DFT results

LaScAl2O6 (space group P-3m1) was studied in PBE, where its hole effective mass (harmonic mean over directions) equals 1.742 m_e.